{"compound": "Sr2AsCl", "space_group": "R-3m", "method": "DFT-r2SCAN", "electron effective mass [m₀]": 0.46}
{"compound": "C2H4N2S2", "space_group": "No. 14", "system": "at 4 GPa", "method": "r2SCAN+D4", "remark": "doubtful", "electron effective mass [m₀]": 1.87}
{"compound": "AlKSe2", "space_group": "No. 140", "system": "+2.4% biaxial strain in the (001) plane, other dimensions held", "method": "HLE17", "electron effective mass [m₀]": 0.30}
{"compound": "GaAl4P2As3", "space_group": "R3m", "method": "TPSS", "electron effective mass [m₀]": 0.33}
{"compound": "Bi2O6Te", "space_group": "No. 41", "method": "DFT-PBEsol", "electron effective mass [m₀]": 0.46}
{"compound": "ordered Sn0.25Ge0.125Si0.625", "space_group": "No. 1", "method": "DFT-r2SCAN", "electron effective mass [m₀]": 0.15}
{"compound": "BiI6KMg", "space_group": "No. 149", "system": "at 3 GPa", "method": "DFT-r2SCAN", "electron effective mass [m₀]": 0.69}
{"compound": "Hf4S9SeSn", "space_group": "No. 156", "system": "at 4 GPa", "method": "rev-vdW-DF2", "remark": "doubtful: the gap is so narrow that the bands may be inverted", "electron effective mass [m₀]": 0.48}
{"compound": "Br4Cd2I4PbSn", "space_group": "No. 2", "system": "+2.25% biaxial strain in the (100) plane", "method": "rVV10", "electron effective mass [m₀]": 0.33}
{"compound": "wurtzite TeZn", "space_group": "No. 186", "system": "-2% uniaxial strain along [11-20]", "method": "rMGGAC", "electron effective mass [m₀]": 0.24, "experimental value": "unstrained TeZn (cubic, F-43m): electron mass = 0.122 m_e"}
{"compound": "ClISn", "space_group": "No. 62", "method": "DFT-HSE06", "electron effective mass [m₀]": 0.47}
{"compound": "SeO3", "space_group": "P-421c", "system": "at 4 GPa", "method": "LAK", "electron effective mass [m₀]": 0.53}
{"compound": "Ba2O9PbZr3", "space_group": "No. 5", "method": "DFT-PBEsol", "electron effective mass [m₀]": 0.63}
{"compound": "Cl3CuRb2", "space_group": "No. 139", "method": "DFT (LDA)", "electron effective mass [m₀]": 0.43}
{"compound": "PbGe3O8", "space_group": "C2/m", "system": "on the lattice of SnGe3O8", "method": "DFT-r2SCAN", "electron effective mass [m₀]": 0.22}
{"compound": "BaHgP2Sr", "space_group": "No. 36", "method": "DFT (LDA)", "electron effective mass [m₀]": 0.15}
{"compound": "S4Se2Sn2Zr", "space_group": "No. 8", "method": "r2SCAN+D3(BJ)", "electron effective mass [m₀]": 0.63}
{"compound": "C7H8O2Te", "space_group": "P-1", "method": "r2SCAN+D3(BJ)", "electron effective mass [m₀]": 2.29}
{"compound": "Ge2In2S5", "space_group": "No. 164", "method": "DFT (LDA)", "electron effective mass [m₀]": 0.29}
{"compound": "Cu2S2Se2TiZn", "space_group": "No. 1", "method": "HLE16", "electron effective mass [m₀]": 1.17}
{"compound": "hexagonal Be3N2", "system": "+3% biaxial strain in the (0001) plane, other dimensions held", "method": "rSCAN", "electron effective mass [m₀]": 0.35}
{"compound": "Al2LaLuO6", "space_group": "No. 123", "system": "at 6 GPa", "method": "TPSS", "electron effective mass [m₀]": 0.47}
{"compound": "C16H16N2S4", "space_group": "No. 2", "method": "HISS", "remark": "doubtful", "electron effective mass [m₀]": 3.57}
{"compound": "Li2Na2O2S2Ti", "space_group": "No. 12", "method": "SCAN", "electron effective mass [m₀]": 2.29}
{"compound": "ordered SnSe0.75Te0.25", "system": "nanosheet, on the lattice of Ge4Se3Te", "method": "DFT-HSE06", "remark": "doubtful: the cells may differ in a second way, such as a distortion that only some of them made, so their differences needn't come from the stated change", "electron effective mass [m₀]": 0.43}
{"compound": "BaCaNbO6Sc", "space_group": "No. 146", "system": "on the lattice of BaSrScNbO6", "method": "SOGGA", "electron effective mass [m₀]": 1.13}
{"compound": "MgBeHg4S6", "space_group": "Cm", "method": "DFT-PBEsol", "electron effective mass [m₀]": 0.11}
{"compound": "HfS3", "space_group": "No. 11", "system": "+1.5% uniaxial strain along [100]", "method": "rev-vdW-DF2", "electron effective mass [m₀]": 0.63}
{"compound": "C7H11NO4", "space_group": "No. 4", "system": "at 1 GPa", "method": "DFT (LDA)", "remark": "doubtful", "electron effective mass [m₀]": 3.36}
{"compound": "AcFeH6Li", "space_group": "No. 156", "system": "-1% uniaxial strain along [0001]", "method": "DFT-PBEsol", "electron effective mass [m₀]": 0.84}
{"compound": "La2O12Sr2W2Zn", "space_group": "No. 148", "method": "OFR2", "remark": "doubtful", "electron effective mass [m₀]": 2.13}
{"compound": "AgF6Na2Tl", "space_group": "No. 146", "system": "at 7.5 GPa", "method": "DFT-PBEsol", "electron effective mass [m₀]": 0.56}